DFT-PBEsol run on Ba2RuCoO6 (C2/m), lattice fixed to that of Sr2RuCoO6 finished: net spin moment = 0.4 μB per atom